Computed values

[GGA-PBE] rocksalt zinc oxide, (001) facet, t_film = 13.0 Å: surface energy = 0.59 J/m2
[PW91] tetragonal zirconia, (100) facet, t_film = 9.1 Å (remark: doubtful: it includes the strain energy of another functional's geometry): surface energy = 1.37 J/m2 [experiment: ZrO2 (tetragonal, P42/nmc): mean surface energy 0.9 J/m² (nanostructure, surface enthalpy, nanocrystalline samples, area from XRD crystallite size, oxide melt solution calorimetry)]
[DFT-LDA] VWSi4 in Cmmm, orthorhombic, (100) facet, t_film = 11.2 Å (remark: doubtful: it includes the strain energy of another functional's geometry): surface energy = 2.51 J/m2
[PET-OMat-S+D3(BJ) (machine-learned potential)] InAl3As4 in Cm, monoclinic, (010) facet, t_film = 10.2 Å: surface energy = 0.86 J/m2